Calculated properties

Formula, Space group, Functional, Result, experiment
AgIn₃As₂Te₂, #115, PET-OMAD-S (machine-learned potential), Voigt–Reuss–Hill shear modulus 18.36 GPa; VRH-averaged elastic modulus E 48.71 GPa; elastic stiffness c11 73.87 GPa; elastic stiffness c12 25.64 GPa; elastic stiffness c13 39.86 GPa; elastic stiffness c33 62.62 GPa, -
chalcopyrite copper aluminum sulfide, #122, PBEsol, lowest optical phonon frequency at Γ (imaginary shown as negative) 80.85 cm⁻¹; average ε_∞ 6.909; polarization-averaged long-wavelength refractive index 2.628; birefringence (n_e − n_o) -0.015, refractive index = 2.4 (chalcopyrite)